Calculated properties

Formula  Space group  Case  Functional  Remark  Defect formation enthalpy ΔHf [eV]
ordered InP0.625As0.375  P3m1, #156  neutral In monovacancy (V_In) (site 3 of 8), 48-atom cell, from the pure elements  DFT (PBEsol)  -  3.3
ZrIrIn5  P4/mmm, #123  neutral native Zr interstitial (Zr_i), 28-atom cell, from the pure elements  vdW-DF2  doubtful: it includes the strain energy of another functional's geometry  2.5
YCu6Ge2  P4/mmm, #123  neutral Cu monovacancy (V_Cu) (6-fold site), 36-atom cell, from the pure elements  PET-MAD-S 1.6 (machine-learned potential)  -  0.8
BaZnS2O8  P-3, #147  neutral native S interstitial (S_i), 36-atom cell, from the pure elements  vdW-DF-C09  -  3.4
NiAuZn6  P4/mmm, #123  neutral interstitial O (O_i), 32-atom cell, from the pure elements  r2SCAN meta-GGA  doubtful: the cell's symmetry or starting geometry may have kept it from a lower structure  0.2
NbMo2ReS8  Imm2  neutral S interstitial, 24-atom cell, from the pure elements  HSE06+D3(BJ)  doubtful: it includes the strain energy of another functional's geometry  1.9
Pt2Pd5Al  Pbam  neutral Pd-on-Al antisite, 32-atom cell, from the pure elements  PET-OMat-S (machine-learned potential)  -  2.6
HfSTe  P2_1/m, #11  neutral native S interstitial (S_i), 24-atom cell, from the pure elements  optB88-vdW  -  0.9
Ti3GaC  Pm-3m, #221  neutral native Ga interstitial (Ga_i), 40-atom cell, from the pure elements  PET-OMat-S (machine-learned potential)  -  3.2
Zr4V2C3N3  P3m1, #156  neutral C monovacancy (v_C) (site 2 of 3), 36-atom cell, from the pure elements  PET-OMat-S (machine-learned potential)  -  1.2
ScTaRuIr  F-43m  neutral Sc vacancy, 32-atom cell, from the pure elements  OFR2  doubtful: it includes the strain energy of another functional's geometry  2.2
RhAg8  I4/mmm  neutral Ag vacancy (next to 10 Ag and 2 Rh), 27-atom cell, Rh-rich  PET-OMat-S (machine-learned potential)  -  1.1